DFT results

RPBE//rev-vdW-DF2 predicts that IrCl3 adsorbed on Si-terminated IrSi(011) (axes b < a < c) precovered with 3.8 N(CH3)2 per nm² (periodic surface cell of 1.57 square nanometres) (remark: the same calculation in rev-vdW-DF2 missed its lab check on clean surfaces; the layer rearranges into a higher form than its reference, and a lower one may exist; an adsorbed state may be short-lived; it may split as it lands) has an adsorption energy (negative if bound) of -2.05 eV.